gaseous ReI4 (name: rhenium tetraiodide) was studied in ωB97M-V//ωB97X-D3(BJ) (remark: not checked against measurements), where its adiabatic IP equals 7.63 eV and its AEA equals 3.67 eV.
Within r2SCAN-D4//ωB97X-D3(BJ), gaseous H2S2 (name: disulfane) is found to have an adiabatic IP of 8.81 eV.